Computed values

According to DFT (PBE), the (0001) face of hcp Rh (space group P63/mmc, hexagonal) (6.5 Å film) (remark: doubtful: it includes the strain energy of another functional's geometry) has a surface energy per unit area of 2.0 J m-2.

At the DFT (PBEsol) level, intermetallic TiVMnFe (space group P4mm, tetragonal) shows a ΔH_f of -0.4 eV atom⁻¹.

According to PBEsol+D3(BJ), a sheet of InGaSe2 (space group P-3m1) (4 layers) has an IP of 5.5 eV.

At the WC level, a (110) thin film of titanium oxide TiO2 (about 13 Å thick) shows a calculated min. direct gap of 2.118 eV.

At the vdW-DF-C09 level, the (010) face of tantalum titanium oxide TaTiO4 (space group Cmmm, orthorhombic) (3.4 Å film) shows an IP of 5.5 eV.

According to DFT (PBEsol), a B_{Si} center (site 3 of 3) in C1 Si3 (space group Imm2, orthorhombic) (1 in 24) has a density of states N(E) averaged over approximately E_F ± 0.4 eV of 0.148 states/eV per atom.

According to vdW-DF-cx, a neutral Cd_{i} center in intermetallic PdCd3 (space group Pm-3m, cubic) (32-atom cell, Pd-rich) (remark: doubtful: it includes the strain energy of another functional's geometry) has a ΔE_f of 3.4 eV.

At the SevenNet-0 (machine-learned potential) level, the (11-20) face of Al1 In1 P1 Sb1 (space group P3m1, trigonal) (4.3 Å film) shows a surface energy per unit area of 0.3 J m-2.

At the HSE06 hybrid DFT level, hexagonal La2O3 (space group P-3m1) shows a calculated min. direct gap of 5.405 eV. In experiments on La2O3 (C-form, Ia-3), the optical gap is 5.6 eV (film, onset of strong absorption, UV absorption edge).

According to DFT (PBEsol), the (100) surface of SrPbCuO3 (space group Imm2) (7.0 Å film) has a density of states N(E) averaged over approximately E_F ± 0.2 eV of 0.136 states/eV per atom.

At the DFT (PBEsol) level, an O_{C} center (site 1 of 2) in C2 N1 Ta6 (space group P312, trigonal) (1 in 6) shows a substitution energy of -1.8 eV.

According to DFT (PBEsol), a neutral V_{Si} center (site 1 of 2) in barium strontium silicide Ba3SrSi8 (space group R32, rhombohedral) (24-atom cell, from the pure elements) has a ΔE_f of 1.1 eV.